Computed values

[r²SCAN+U] Nd₈NiGa₇O₂₄ [No. 2]: formation energy = -2.94 eV/atom
[DFT-r2SCAN] CuGeAsS [No. 24]: formation energy = -0.18 eV/atom
[r²SCAN+rVV10] cerium monotelluride [No. 225]: formation energy = -1.69 eV/atom [experiment: formation enthalpy -72 kcal/mol (298 K)]
[DFT-r2SCAN] MnFe₆Ge [No. 187]: formation energy = 0.06 eV/atom